reaction Ru(tmm)(CO)2* → Ru(tmm)(CO)* + CO* on Ru(10-15), tmm: trimethylenemethane by RPBE//rev-vdW-DF2 → activation barrier relative to the adsorbed reactant 0.02 eV
reaction Mo(CH2CHCH2)Cp(CO)* → Mo(CH2CHCH2)(CO)* + (Cp)* on Mo(110) by r2SCAN+rVV10//rev-vdW-DF2 (remark: the same calculation in rev-vdW-DF2 missed its lab check; DFT didn't follow the whole path) → activation barrier relative to the adsorbed reactant 1.13 eV
surface reaction Al(N(CH3)3)_ads → Al_ads + N(CH3)3_ads on Al/Rh-terminated RhAl(110) by RPBE//rev-vdW-DF2 → activation barrier relative to the adsorbed reactant 1.06 eV
C2* → 2 C* on the Si-terminated NiSi2(111) surface by r2SCAN+rVV10//rev-vdW-DF2 (remark: the same calculation in rev-vdW-DF2 missed its lab check; the surface itself rearranges; a much lower path may exist) → activation barrier relative to the adsorbed reactant 3.36 eV
dissociation of adsorbed SiH2F2 into adsorbed SiH2F and adsorbed F on the Si-terminated (021) surface of C49-TiSi2 (indexed with a < c < b) by rev-vdW-DF2 (remark: this method missed its lab check) → activation barrier relative to the adsorbed reactant 0.64 eV, TS energy vs. gas-phase reactant 0.42 eV
CH3C(N)NC(CH2)CH2O* → CH3C(N)NC(CH2)CHO* + H* on Cu(111) by rev-vdW-DF2 (remark: this method missed its lab check) → activation barrier relative to the adsorbed reactant 0.89 eV
bond cleavage in SiClN(CH3)2* to yield N(CH3)2* and SiCl* on the Si-terminated TiSi(210) slab (bulk cell with b < c < a) by RPBE//rev-vdW-DF2 (remark: the saddle has no imaginary mode on a rigid slab) → activation barrier relative to the adsorbed reactant 0.93 eV
CHCHCHCHC(C)O* → CCHCHCHC(C)O* + H* on Ir(211) by r2SCAN+rVV10//rev-vdW-DF2 (remark: the same calculation in rev-vdW-DF2 missed its lab check) → activation barrier relative to the adsorbed reactant 0.78 eV
dissociation step *CH2NH → *CH2 + *NH on the (100) facet of TiN terminated by both N and Ti by optB88-vdW//rev-vdW-DF2 (remark: the same calculation in rev-vdW-DF2 missed its lab check; the barrier may be too low, as DFT didn't follow the whole path) → activation barrier relative to the adsorbed reactant 1.69 eV, TS energy vs. gas-phase reactant 0.59 eV
surface decomposition of CH3NH2* to CH2NH2* + H* on the Al termination of Al3Ta(110) by r2SCAN+rVV10//rev-vdW-DF2 (remark: the same calculation in rev-vdW-DF2 missed its lab check) → activation barrier relative to the adsorbed reactant 1.67 eV, TS energy vs. gas-phase reactant 0.48 eV
the reaction CH3NCH* → CH3NC* + H* on Rh(111) by RPBE//rev-vdW-DF2 → activation barrier relative to the adsorbed reactant 0.70 eV
splitting of CH3CCCCH3* into CH3CC* and CH3C* on the RuAl(100) surface with aluminum as the outermost layer by r2SCAN+rVV10//rev-vdW-DF2 (remark: the same calculation in rev-vdW-DF2 missed its lab check; the saddle has no imaginary mode on a rigid slab) → activation barrier relative to the adsorbed reactant 1.24 eV
Si2H6* → SiH3SiH2* + H* on W(110) by rev-vdW-DF2 (remark: this method missed its lab check; an adsorbate has partly split; it probably has a faster way to split; further bonds break past the saddle) → activation barrier relative to the adsorbed reactant 0.03 eV
reaction chain-C6* → CCCCC* + C* on Ni-terminated δ-Ni2Si(100) (axes b < a < c), chain-C6: a chain of bare carbon atoms by RPBE//rev-vdW-DF2 (remark: the barrier may be too low, as DFT didn't follow the whole path) → activation barrier relative to the adsorbed reactant 1.76 eV
decomposition of adsorbed Al(CH3CH(CH2)CH3)I to adsorbed AlI and CH3CH(CH2)CH3 on the Al/Sc termination of Al3Sc(111) by rev-vdW-DF2 (remark: this method missed its lab check) → activation barrier relative to the adsorbed reactant 1.24 eV
*AlCl2I → *AlClI + *Cl on theta-CuAl2(001) (Al-terminated) by optB88-vdW//rev-vdW-DF2 (remark: the same calculation in rev-vdW-DF2 missed its lab check) → activation barrier relative to the adsorbed reactant 0.36 eV, TS energy vs. gas-phase reactant -1.73 eV
Si2Cl6* dissociation to 2 SiCl3* on the Co/Si termination of CoSi(100) by rev-vdW-DF2 (remark: this method missed its lab check) → activation barrier relative to the adsorbed reactant 0.24 eV, TS energy vs. gas-phase reactant -1.50 eV
reaction Al(EtCp)I2* → Al(EtCp)I* + I* on Al/Co-terminated CoAl(110) by optB88-vdW//rev-vdW-DF2 (remark: the same calculation in rev-vdW-DF2 missed its lab check; a bond is so stretched that an adsorbate may be little more than its pieces; the barrier may be far too high, as the path may not begin at the reactant's lowest pose) → activation barrier relative to the adsorbed reactant 0.62 eV
decomposition of chemisorbed or physisorbed HCN to surface-bound CN and H on Hf/N-terminated HfN(100) by rev-vdW-DF2 (remark: this method missed its lab check; the program warned about an electronic state) → activation barrier relative to the adsorbed reactant 0.84 eV
the reaction CHNH* → CNH* + H* on Si-terminated tetragonal WSi2(112) by r2SCAN+rVV10//rev-vdW-DF2 (remark: the same calculation in rev-vdW-DF2 missed its lab check; the surface itself rearranges; the barrier may be too low, as DFT didn't follow the whole path) → activation barrier relative to the adsorbed reactant 1.20 eV
reaction Mo((CH3)3CNH)(NH)* → Mo((CH3)3CN)(NH)* + H* on Mo/N-terminated β-Mo2N(001) by r2SCAN+rVV10//rev-vdW-DF2 (remark: the same calculation in rev-vdW-DF2 missed its lab check; the barrier may be too low, as DFT didn't follow the whole path) → activation barrier relative to the adsorbed reactant 0.81 eV
splitting of CH2NH2* into CH2* and NH2* on the TaSi2(10-12) surface with silicon as the outermost layer by RPBE//rev-vdW-DF2 → activation barrier relative to the adsorbed reactant 1.16 eV
dissociation of SiBr4* into SiBr3* and Br* on Si-terminated hexagonal MoSi2(10-11) by rev-vdW-DF2 (remark: this method missed its lab check; the surface itself rearranges) → activation barrier relative to the adsorbed reactant 0.52 eV, TS energy vs. gas-phase reactant -0.01 eV